Calculations on CsCl-type VTc with r2SCAN yield a magnetization M of 0.00 μB per atom.
With HSE06, we obtain for SrLaZrTaO4N2 (Pc) a magnetization M of 0.00 μB per atom.